First-principles data

Crystal; Symmetry; Method; Distance to the next valence band [eV]
LaSCl; P2_1/c, No. 14; r2SCAN+rVV10; 0.00